Calculated properties

Mo2CoNiSi2 in F-43m; PET-OMat-S (machine-learned potential); bulk modulus 177 GPa
ZnGaF5 in Immm, under uniaxial strain of -1.5% in the [100] direction; HSE; computed smallest direct gap 6.735 eV; uniaxial stress, positive in tension -3.218 GPa
AlB2N2Sb in Imm2, on the lattice of AlB2N2As; GGA-PBEsol; density of states within about 0.2 eV of the Fermi level 0.171 states/eV per atom
Ti2Au4Cd3 in P-3m1; WC; density of states within about 0.2 eV of the Fermi level 0.664 states/eV per atom
Rb2Ag2HfSe4 in C222; GGA-PBEsol (remark: doubtful); hole mass (harmonic mean over directions) 0.964 m_e
Ag2Te2O7 in Imma; HSE (remark: doubtful); computed smallest direct gap 0.610 eV
Fe2MnNi5 in Pmmm; GGA-PBEsol; volume 10.8 Å³/atom
PbZnSSe in R3m; r2SCAN+rVV10; hole mass (harmonic mean over directions) 0.416 m_e
WPd3Cu2 in P4/mmm, -2% biaxial strain in the (001) plane; EAM (force field); energy relative to the unstrained cell 4.507 meV/atom; mean in-plane stress, positive in tension -2.661 GPa
MgCrF5 in C2/c, udud magnetic order; LDA; largest spin moment on one atom 2.648 μB; energy relative to the parallel start 3.440 meV per Cr atom
magnesium indium sulfide in I422, at 4 GPa; M11; onset of strong absorption (10 per μm) 7.604 eV; reflectance at 589 nm 12.15 %; refractive index at 589 nm 2.070; extinction coefficient at 589 nm 0.000; refractive index at 193 nm 2.434; extinction coefficient at 193 nm 0.000
Ga2Al2NP3 in P3m1; LAK; energy of formation -0.55 eV/atom
Hg2NCl in P63/mmc; GGA-PBEsol; volume 26.0 Å³/atom
Zr6AgAu in Pm-3; PET-MAD-S 1.6 (machine-learned potential); volume 21.1 Å³/atom
NaScS2 in R-3m, under uniaxial strain of -3% in the [11-20] direction; GGA-PBEsol; volume 19.3 Å³/atom
Ca2Ir4ZnSn3 in P-4m2; GGA-PBEsol; density of states within about 0.2 eV of the Fermi level 0.433 states/eV per atom; shear modulus (Hill average) 25.83 GPa; Young's modulus (Hill average) 72.32 GPa; elastic constant C11 140.4 GPa; elastic constant C12 92.02 GPa; elastic constant C13 122.4 GPa